{"compound": "monoclinic barium nitridoborate (Ba3B2N4)", "space_group": "C2/m, No. 12", "method": "PBE", "net magnetic moment μ [μB/atom]": 0.00}
{"compound": "Sr2ScTaO6", "space_group": "I4/m", "method": "PBE", "net magnetic moment μ [μB/atom]": 0.00}
{"compound": "orthorhombic RbPtTl3Pb", "space_group": "Pmm2, No. 25", "method": "HSE06", "net magnetic moment μ [μB/atom]": 0.00}
{"compound": "monoclinic LuHfNS2", "space_group": "P21/c, No. 14", "method": "HSE06", "net magnetic moment μ [μB/atom]": 0.00}
{"compound": "cubic Mg3ZnS4", "space_group": "P-43m, No. 215", "method": "HSE06", "net magnetic moment μ [μB/atom]": 0.00}
{"compound": "cubic GdMg3", "space_group": "Fm-3m, No. 225", "method": "r2SCAN", "net magnetic moment μ [μB/atom]": 0.00}
{"compound": "LaMgCoIn4", "space_group": "P4/mmm", "method": "r2SCAN", "net magnetic moment μ [μB/atom]": 0.00}
{"compound": "tetragonal MnCoIrGe", "space_group": "P4/nmm, No. 129", "method": "r2SCAN", "net magnetic moment μ [μB/atom]": 1.25}